Computed values

crystal	space group	case	theory	remark	result
lanthanum scandium oxide (La3ScO6)	R-3, No. 148	-	DFT-HSE06	-	formation energy per atom -3.58 eV atom⁻¹
ordered In0.5Al0.5P0.5As0.5	Pmm2, No. 25	-0.75% uniaxial strain along [001]	rMS-RPBEl	-	strain energy per atom 0.437 meV/atom; axial stress under uniaxial loading (tensile positive) -0.535 GPa
LaZr2Ga2 intermetallic	I4/mmm, No. 139	-	DFT-HSE06	doubtful: it includes the strain energy of another functional's geometry	formation energy per atom -0.47 eV atom⁻¹
Cu2MgSiO4	C2/m, No. 12	-	MACE-MPA-0+D3(BJ) (machine-learned potential)	-	formation energy per atom -1.97 eV atom⁻¹
BAlAs2	Pmm2, No. 25	+1.5% biaxial strain in the (001) plane	DFT-r2SCAN	without LO-TO splitting	highest Γ-point phonon frequency 615 cm^-1
barium zinc oxide (Ba3ZnO)	Pm-3m, No. 221	-	DFT-HSE06	-	density of states within about 0.2 eV of the Fermi energy 0.797 states/eV per atom
Ag2LaPtGa intermetallic	I4mm, No. 107	-	DFT-PBEsol	-	formation energy per atom -0.55 eV atom⁻¹
TiNiPt5 intermetallic	P4/mmm, No. 123	-	BEEF-vdW	-	formation energy per atom -0.29 eV atom⁻¹
InBSb2	Pmm2	-	DFT-HSE06	-	volume per atom 22.8 A^3/atom
strontium calcium silver nitride (SrCa2AgN)	P4/mmm, No. 123	-	DFT-r2SCAN	-	density of states within about 0.2 eV of the Fermi energy 0.549 states/eV per atom; orientationally averaged unscreened plasma frequency 3.441 eV; ħω_p,ab 3.395 eV; intraband plasma energy for polarisation parallel to the c axis 3.530 eV; orientationally averaged ρλ figure of merit 21.07 10⁻¹⁶ Ω m²; in-plane ρλ product 21.82 10⁻¹⁶ Ω m²
ordered RbSe0.75S0.25	P3m1, No. 156	-	MACE-MPA-0 (machine-learned potential)	-	lowest zone-center optical phonon frequency (negative if imaginary) 35.88 cm^-1
tin tungsten molybdenum selenide (SnWMoSe6)	Cm, No. 8	-	r2SCAN+rVV10	doubtful: the gap is so narrow that the bands may be crossed or inverted	computed VBM–CBM gap 0.13 eV
CuSiS3	Pmma, No. 51	-	PBEsol+DMFT	-	computed VBM–CBM gap 0.00 eV
Sr2Ag2Al intermetallic	Immm, No. 71	-	PET-OMAD-S (machine-learned potential)	-	bulk modulus B 40 GPa
argentic oxide (AgO)	P4_2/mmc, No. 131	-	vdW-DF	-	lowest zone-center optical phonon frequency (negative if imaginary) 108.0 cm^-1
B2 PdCu	-	-	PBEsol+SOC	-	density of states within about 0.2 eV of the Fermi energy 0.975 states/eV per atom; average Fermi velocity 3.033 10⁵ m/s